| formula | symmetry | method | remark | heat of formation [eV atom⁻¹] |
|---|---|---|---|---|
| TaCoCu2Al4 | P4/mmm | LDA | - | -0.20 |
| CrTl | Fd-3m | GGA-PBEsol | - | 0.81 |
| ZrSn2S6 | P-31m | r²SCAN+rVV10 | - | -0.93 |
| RuNiPtTi | F-43m | LDA | doubtful: it includes the strain energy of another functional's geometry | -0.22 |
| Cd3ZnS4 | R-3m | HSE06 | - | -0.64 |
| GaAl7P2As6 | Pm | HSE06 | - | -0.63 |
| MnZnF4 | P1 | GGA-PBEsol | not the ground state | -2.26 |
| TaGe2 | Fddd | PET-OMAD-S (machine-learned potential) | - | -0.13 |
| TiNi2Si3 | R3m | r²SCAN | - | -0.52 |
| Fe3Pt2Ni3 | P-4m2 | WC | doubtful: it includes the strain energy of another functional's geometry | -0.12 |
| Ta2V | I4/mmm | HSE06 | - | 0.01 |
| YCoZn4 | F-43m | MACE-MPA-0 (machine-learned potential) | - | -0.18 |